formula & system & theory & remark & quartet-to-doublet spin-state energy difference, E$_{doublet}$ − E$_{quartet}$ [kJ/mol] \\
\hline
gaseous Co(SiCl3)(acac) & acac: acetylacetonate & PBE0-D3(BJ)//ωB97X-D3(BJ) & - & 43.7 \\
gaseous RhCl3F3 & - & PBE0-D3(BJ)//ωB97X-D3(BJ) & the doublet is spin-contaminated, so the true gap may be twice this; a ground state's spin is unsure; a species has a lower, rearranged form & -1.6 \\
gaseous Rh(OH)3F3 & - & PBE0-D3(BJ)//ωB97X-D3(BJ) & the doublet is spin-contaminated, so the true gap may be twice this & 5.6 \\